DFT results

[SG4] Au8CuSn2 (space group C2/m): D(E) averaged from about 0.4 eV below to about 0.4 eV above EF = 0.331 states/eV per atom
[r2SCAN] Ir4Rh3 (space group I4/mmm): calculated electronic band gap = 0.00 eV
[LDA] AuPdTi (110) (space group I4mm), 9.4 Å thick layer: work function φ = 4.91 eV
[HSE06] BiPd3 (100) (space group Pmma), 21.1 Å thick layer: calculated electronic band gap = 0.00 eV
[r2SCAN+D3(BJ)] BiIn3Sb2Te9 (space group Cm): E_f = -0.28 eV per atom
[HSE06] Na2P2Th (11-20) (space group P-3m1), 10.9 Å thick layer: electron affinity χ = 2.46 eV
[vdW-DF-cx] Pd2SbY (space group P63/mmc): D(E) averaged from about 0.4 eV below to about 0.4 eV above EF = 0.569 states/eV per atom
[PBEsol] wurtz-kesterite Ag2FeS4Si: length of lattice vector a = 6.344 angstrom, b = 6.500 angstrom, length of lattice vector c = 9.967 angstrom
[BLYP] Al12CoNi (space group P-1) (remark: doubtful: it includes the strain energy of another functional's geometry): enthalpy of mixing ΔH_mix from the C2/m end members NiAl6 and CoAl6 = -0.772 meV atom⁻¹
[MACE-MPA-0 (machine-learned potential)] Bi2CaO6 (space group P-31m): E_f = -1.51 eV per atom
[r2SCAN] CsRhSe2 (space group R3m), neutral copper interstitial defect, supercell of 28 atoms: maximum host-atom displacement = 0.123 angstrom
[PET-MAD-S 1.6 (machine-learned potential)] CNTa2 (11-20) (space group P3m1), 4.8 Å thick layer: surface energy σ = 1.82 J m-2